Computed values

| Compound | Space group | Theory | σ3/τ (undoped, 300 K) [×10¹⁸ per Ω m s] | σ3/τ (undoped, 600 K) [×10¹⁸ per Ω m s] | σ3/τ (undoped, 900 K) [×10¹⁸ per Ω m s] |
|---|---|---|---|---|---|
| Th2Re2Si2C | C2/m | HSE06+SOC | 31 | 33 | 36 |